First-principles data

Within r2SCAN+rVV10 fit to orders, mean field, Ca₂Mn₂SnGe (calcium manganese tin germanide) (P4mm) (transition: Néel) is found to have a mean-field T_N from exchange constants fitted to magnetic orderings of 992 K.
Within DFT-r2SCAN, Ca3NbN3 (Cmcm) is found to have a formation energy from the elements of -1.2 eV/atom.
Within r2SCAN+rVV10, KFeI₄ (potassium iron iodide) (P4/nbm) is found to have an atomic volume of 41 Å3/atom.
Li₂CuF₄ (lithium copper fluoride) (P2₁/c) was studied in constrained RPA (on PBEsol's bands without spin), where its partially screened Coulomb interaction U of the frontier d bands (cRPA) equals 2.3 eV, its U_cRPA/W for the frontier d states equals 5.95 and its ratio of the intersite electron-transfer energy cost to the hopping-induced orbital broadening equals 6.96.